Calculations on WC-type VN in P6̄m2 with WC (remark: doubtful) yield a near-Fermi-level density of states (DOS, window half-width ≈ 0.2 eV) of 0.158 states/eV per atom. With SevenNet-0 (machine-learned potential), we obtain for Ta5MoC6 in C2/m a polycrystalline shear modulus in the Voigt-Reuss-Hill approximation of 108.8 GPa, a Young's modulus (Voigt–Reuss–Hill average) of 292.9 GPa, a ν (Hill average) of 0.346, an isotropic aggregate VP of 5.891 km s⁻¹, a vt (polycrystal) of 2.857 km s⁻¹ and an elastic Debye temperature θD of 428.0 K. Calculations on L12-ordered Ni₃Au with EAM (force field) yield a volume of 12 Å3/atom. Calculations on TiPd2Hg in Fm-3m with PBEsol yield a calculated energy band gap of 0.0 eV. With MACE-MPA-0+D3(BJ) (machine-learned potential), we obtain for β-InSe in P6₃/mmc (ε_biax = +1.5% in the (0001) plane, all other strains zero) an E_strained − E_unstrained of 3.792 meV atom⁻¹ and an average in-plane normal stress (+ tensile, − compressive) of 1.279 GPa. With r2SCAN, we obtain for ordered Zn₀.₅Cd₀.₅Al₂Se₄ in C2 a ΔHf of -1.0 eV atom⁻¹. With PBE, we obtain for a 2D sheet of NiBr₂ (in the unit cell of NiCl₂) a largest on-site spin moment of 1.393 μ_B. Calculations on HfSnSiO₆ in P2 with SevenNet-l3i5 (machine-learned potential) yield a volume of 20 Å3/atom. Calculations on NiCoFe₂ in P4/mmm with SCAN yield a net magnetization of 2.1 μB per atom. With r²SCAN+rVV10, we obtain for MoAs in I4₁md ((001) plane strained biaxially by -0.5%) a near-Fermi-level density of states (DOS, window half-width ≈ 0.2 eV) of 0.649 states/eV per atom and a mean Fermi speed of 3.610 10⁵ m/s. Calculations on Ga₂Hg₃Pt₃ in Pm with PBE yield a volume of 21 Å3/atom. Calculations on Co₂MgNa₃F₉ in P4/mmm with PBE+U yield a calculated k-mesh bandgap (can be wider than the actual bandgap, values under 0.1 eV given as 0) of 2.45 eV. With MACE-MPA-0 (machine-learned potential), we obtain for SnIn in P6₃/mmc ((112̄0) plane strained biaxially by -1%) a lowest ω_opt(Γ) (< 0 if imaginary) of 63.27 cm-1. With LDA, we obtain for half-Heusler NiScSb in F4̄3m a ν (Hill average) of 0.250, an isotropic aggregate VP of 5.809 km s⁻¹, a vt (polycrystal) of 3.352 km s⁻¹ and an elastic Debye temperature θD of 424.6 K. With PBEsol, we obtain for Al₂CoB₆ in R3̄m a net magnetization of 0.2 μB per atom. Calculations on ReMoS₃Se in Pm ((001) plane strained biaxially by +1%) with PBE+D3(BJ) yield a longest S–X distance (X = first-shell neighbor) of 2.457 Å and a strain perpendicular to the (001) plane of -0.561 %.